SrY2O4 (Fd-3m) by r2SCAN meta-GGA => bulk modulus B$_0$ 116 GPa
TlCeCr$_2$O$_8$ (C2/m) by r2SCAN+U => number of 6s electrons per thallium atom in filled states 1.9, occupied Tl 6s band center relative to the valence band maximum -4.26 eV, number of 6p electrons per thallium atom in filled states 0.4, occupied Tl 6p band center relative to the valence band maximum -5.18 eV, number of 5d electrons per cerium atom in filled states 1.0, occupied Ce 5d band center relative to the valence band maximum -5.37 eV
Mg$_2$Rh$_2$B (Cmmm) by r2SCAN meta-GGA (remark: elastically unstable) => D$_{calc}$ 6.18 g/cm^3
LiYbAlCl$_6$ (P$\bar{3}$1c) by r2SCAN meta-GGA => electric field gradient (EFG) V$_{zz}$ at aluminum nuclei -0.009 ×10²¹ V/m², η$_Q$(Al) 0.00, absolute value of eQV_zz/h at the aluminum nucleus 0.032 MHz, highest zero-field quadrupole resonance frequency of the Al nuclei 0.010 MHz, electric field gradient (EFG) V$_{zz}$ at chlorine nuclei 11.0 ×10²¹ V/m², η$_Q$(Cl) 0.55